Simulation summary

According to PBEsol ΔSCF on r²SCAN+rVV10 geometries, a surface Hf atom (bonded to 4 O, and to 2 O of the adsorbate; 0.8 Å below the adsorbate-free surface's top heavy atom) beside reacted H2O2 (split into HO2 (on Hf) and H (on O)) on pristine monoclinic HfO2(001) (coverage 0.95 per nm²) (remark: its lab check passed, but had no case like this; the surface is metastable, as it has a lower form; other products may be lower; less sure for a transition metal in a compound) has a Hf 4f7/2 binding energy shift relative to the substrate peak of -0.11 eV.
At the BEEF-vdW on rescaled rev-vdW-DF2 geometries level, O at a subsurface interstitial site of the C54-phase TiSi2(131) surface terminated by both Si and Ti (axes a < b < c, 1.4 O atoms/nm², most stable site 2.15 to 4.3 Å deep) (remark: the same calculation in rev-vdW-DF2 missed its lab check on pure metals) shows an E_abs(O) relative to gas-phase H2O minus H2 (negative = energetically favorable) of 1.18 eV and a ΔE relative to on-surface O of 2.99 eV.
At the RPBE//r²SCAN+rVV10 level, the etch step (*O)2Si(OH)2 + H2O(g) → (*O)Si(OH)3 + *OH (H2O breaking the Si-O back bond; once the site has reacted with 1 H2O) on amorphous Si2N2O with 1.7 NH2, 3.4 OH and 3.4 NH per nm² (at the Si that starts bonded to O at 1.60, O at 1.63, O at 1.63 and O at 1.63 Å, whose 1.60 Å bond breaks, 1.18 nm² cell) (remark: not checked against measurements; one patch of a glass that a learned potential made; one site of one small amorphous model; the surface is metastable, as it has a lower form) shows an E_ads = E(surface + reactant) − E(surface) − E(reactant) of -0.43 eV and an energy of reaction from isolated reactants to product at the most favorable site sampled of -1.13 eV.
According to r²SCAN, an In atom (bonded to 5 O and 1 H; to 6 O without the defect; 2.31 Å from the defect) at an O vacancy holding two H (charge +2; as one H on metal and a hydroxyl; the missing O was bonded to 3 In and 1 Zn; nearest metals Zn at 1.8 Å, In at 2.2 Å, In at 2.3 Å, In at 2.8 Å and In at 3.0 Å) in amorphous In-Zn mixed oxide with a molar In-to-Zn ratio of 1:1 (remark: such values missed their lab check, which had only other elements; a learned potential made the glass) has a ¹¹⁵In NQCC (C_Q) of 69 MHz and an asymmetry parameter η of the electric field gradient tensor of 0.52.
According to r²SCAN, an O atom (bonded to 2 In and 1 Zn; 3.06 Å from the defect) at an O vacancy with one H 2.5 Å away (charge -1; as H on metal; the missing O was bonded to 3 In and 1 Zn; the metals nearest to the vacant site are In at 1.6 Å, In at 1.8 Å, Zn at 2.7 Å, In at 2.7 Å and In at 3.3 Å) in amorphous In-Ga-Zn oxide (In:Ga:Zn = 5:1:3) (remark: such values missed their lab check; a learned potential made the glass; metals trap two of the electrons, and in HSE06 such forms are almost never as stable as charge +1) has a C_Q(¹⁷O) of 4.46 MHz and an asymmetry parameter η of the electric field gradient tensor of 0.40.
According to r²SCAN, a Hf–H defect pair (Hf_Al–H_i) in rhombohedral perovskite AlLaO3 (in its lowest form at each charge) (remark: rough, as the host's stress is far from linear; not checked against measurements) has a defect relaxation volume in charge state +1 at EF = E_VBM of 19.6 Å^3 and a relaxation volume for q = +1, EF at the CBM of 18.6 Å^3.
At the r²SCAN on HSE06 geometries level, a La–N defect pair (LaZr–NO) in zircon (ZrSiO4) (charge +1, spin 1/2, about C1 symmetry, nucleus: La with 7 O at 2.29 to 2.47 Å and 1 N at 2.64 Å, part of the defect, 2.64 Å from the atom with the most spin) (remark: a lower, rearranged state exists) shows a ∫(ρ↑ − ρ↓) dV over the atom's Voronoi cell of 0.016 electrons.
According to HSE, an N vacancy near the interface of SiO2 on the polar faces of Al0.25Ga0.75N (5.8 Å into the Al0.25Ga0.75N from interface 2, the N face, (000-1), of Al0.25Ga0.75N against SiO2, at a site bonded to 2 Al + 2 Ga) (remark: one site in one model; includes a wider rearrangement of the stack; not converged with the cell's size; an unsure charge correction; this method missed its lab check; includes rebonding) has a ΔQ between the relaxed geometries of charge states +3 and +1 of 7.5 amu^½ Å.
According to CCSD(T)//ωB97X-D3(BJ), the gas-phase ion-pair formation e⁻ + BMe2(dmae) → BMe(dmae)⁺ + CH3⁻ + e⁻ (dmae: 2-dimethylaminoethoxo) (remark: not checked against measurements) has a thermodynamic energy threshold E_thr at 0 K of 7.79 eV.
According to HSE, V_O with 2 added H near the a-HfO2/a-SiO2 interface (5.5 Å into the amorphous HfO2 from interface 1) (remark: one site in one model; this method missed its lab check) has a Fermi level above the amorphous HfO2 VBM at which charge states +2 and 0 have equal formation energy of 3.68 eV.
According to r²SCAN-D4/SMD//B3LYP-D4, the aqueous cleavage of the Si-O bond of SiF3-OSiH3 (a cluster model of SiO2) by HF2⁻ (4 further explicit waters, etchant at 1 mol/L, a second alternative to the lowest path found, associative path) (remark: this method missed its lab check; rough, as a constrained structure stands in for a saddle) has a Gibbs free energy of activation ΔG‡ at 25 °C for the greatest climb from the reactants or any previously reached minimum of 31.0 kJ/mol.
At the transition-state theory on ωB97M-V//r²SCAN+rVV10 level, the ligand transfer F* + HCl → Cl* + HF, which hands Cl to a top Ca atom (originally bonded to 7 F) on (111)-oriented CaF2 surface (1.52 nm² cell) (remark: r2SCAN+rVV10 missed its lab check on barriers; a higher saddle may lie on the way) shows a log10(rate/s⁻¹) per free site, from the gas at 1 Torr and 150 °C of 3.8, a log10(rate/s⁻¹) per free site, from the gas at 1 Torr and 250 °C of 3.6, a log10(rate/s⁻¹) per free site, from the gas at 1 Torr and 350 °C of 3.4, a base-10 logarithm of the forward rate constant in s⁻¹ at 150 °C, with the adsorbed state as the initial state of 11.0, a base-10 logarithm of the forward rate constant in s⁻¹ at 250 °C, with the adsorbed state as the initial state of 11.3 and a base-10 logarithm of the forward rate constant in s⁻¹ at 350 °C, with the adsorbed state as the initial state of 11.5.